Computed values

Calculations on Pd4Ag7Au in P-1 with DFT (r2SCAN) yield a ⟨V<sub>Bader</sub>⟩(Pd) of 16.7 Å^3, a ⟨V<sub>Bader</sub>⟩(Ag) of 15.9 Å^3 and a ⟨V<sub>Bader</sub>⟩(Au) of 18.8 Å^3.